Simulation summary

formula, symmetry, system, method, result, measured
CaBiO2Cl, Cmcm, -, r²SCAN+rVV10, density 5.78 g/cm^3; energy relative to the most stable decomposition products 16 meV/atom; cohesive energy Ec 4.63 eV per atom, -
inverse trirutile Cr2TeO6, -, -, r²SCAN+U, density 5.79 g/cm^3; energy relative to the most stable decomposition products -124 meV/atom, -
Cs2Cu2TiSe4, P42/mcm, -, r2SCAN, density 5.05 g/cm^3; energy relative to the most stable decomposition products -54 meV/atom; cohesive energy Ec 3.80 eV per atom, -
LiBrO4, I-4, -, r2SCAN, density 2.48 g/cm^3; cohesive energy Ec 2.71 eV per atom, -
elpasolite Cs2LiCeBr6, -, -, r2SCAN, density 4.14 g/cm^3; energy relative to the most stable decomposition products -2 meV/atom; cohesive energy Ec 3.58 eV per atom, -
zinc-blende CdS, F-43m, no spin, r²SCAN+rVV10, density 4.79 g/cm^3; cohesive energy Ec 2.99 eV per atom, "CdS (P63mc): cohesive energy = 132 kcal/mol; CdS (cubic, F-43m): density = 4.82 g/cm³"
Mn2Ni4InSn, P4/mmm, -, r2SCAN, density 8.81 g/cm^3; energy relative to the most stable decomposition products 30 meV/atom; cohesive energy Ec 4.07 eV per atom; N(EF) 0.60 per eV per atom, -
lutetium oxyfluoride (LuOF), P4/nmm, -, PBE, density 8.54 g/cm^3; energy relative to the most stable decomposition products 100 meV/atom; cohesive energy Ec 6.51 eV per atom, -
Li2CoFe4O8, P1, -, r²SCAN+U, density 3.84 g/cm^3; energy relative to the most stable decomposition products 83 meV/atom, -
BiAlCl6, P21, -, r²SCAN+rVV10, density 3.28 g/cm^3; energy relative to the most stable decomposition products 50 meV/atom; cohesive energy Ec 3.26 eV per atom, -
Rb2K5Br7, Immm, -, r²SCAN+rVV10, density 2.82 g/cm^3; energy relative to the most stable decomposition products 40 meV/atom; cohesive energy Ec 3.13 eV per atom, -
Sr2FeOsO6, P21/c, -, r2SCAN, density 7.06 g/cm^3; energy relative to the most stable decomposition products -68 meV/atom; cohesive energy Ec 5.58 eV per atom, -